DFT results

According to PBEsol+DMFT, the Pd-Ni compound Pd5Ni3 in P4/mmm has a maximum PM-phase persistent d-shell moment of 0.695 μ_B and a maximum instantaneous local moment of a d shell of 1.062 μ_B.
According to PBEsol+DMFT, the (111) surface plane of Ni6In2N (nickel indium nitride) in Fm-3m (13.0 Å thick film) has a maximum PM-phase persistent d-shell moment of 0.131 μ_B, a maximum instantaneous local moment of a d shell of 1.047 μ_B and a mass enhancement factor of 1.577.
At the PBEsol+DMFT level, the (110) surface of TaMnFeSn in F-43m (8.6 Å film) shows a maximum PM-phase persistent d-shell moment of 3.056 μ_B and a maximum instantaneous local moment of a d shell of 3.312 μ_B.
According to PBEsol+DMFT, the Sr-Ru-Ga compound SrRuGa in P4/nmm has a maximum PM-phase persistent d-shell moment of 0.105 μ_B, a maximum instantaneous local moment of a d shell of 1.406 μ_B and a mass enhancement factor of 1.121.
At the PBEsol+DMFT level, fluorine at the oxygen position (site 2 of 6) in SrLa3Ti4O12 (strontium lanthanum titanium oxide) in Pmm2 (1 of 24 replaced) shows a maximum PM-phase persistent d-shell moment of 0.517 μ_B and a maximum instantaneous local moment of a d shell of 1.354 μ_B.
At the PBEsol+DMFT level, lead at the titanium position in TiO2-II in Pbcn (1 of 8 replaced) shows a maximum PM-phase persistent d-shell moment of 0.046 μ_B and a maximum instantaneous local moment of a d shell of 1.162 μ_B.
According to PBEsol+DMFT, a neutral H vacancy (site 2 of 4) in H4MnPO5F in P-1 (24-atom cell) has a maximum PM-phase persistent d-shell moment of 4.863 μ_B and a maximum instantaneous local moment of a d shell of 4.877 μ_B.
According to PBEsol+DMFT, the (001) surface plane of FeCo3Ge (iron cobalt germanide) in Cmcm (5.9 Å thick film) has a maximum PM-phase persistent d-shell moment of 2.676 μ_B and a maximum instantaneous local moment of a d shell of 2.847 μ_B.